## Ru in P63/mmc, P on Ru's site at the basal ⟨a⟩ edge dislocation, Burgers vector 1/3⟨11-20⟩, line along ⟨1-100⟩, glide plane (0001), one defect per 9.3 Å of line
RPBE on PBEsol geometries results
remark: the same calculation in r2SCAN missed its lab check in other metals
defect–dislocation interaction energy, with attraction counted as positive: 2.06 eV

## gas-phase ion-pair formation e⁻ + AlMe2Cl → AlMe2⁺ + Cl⁻ + e⁻
PBE0-D3(BJ)//ωB97X-D3(BJ) results
remark: not checked against measurements
thermochemical threshold E$_{th}$(0 K): 7.83 eV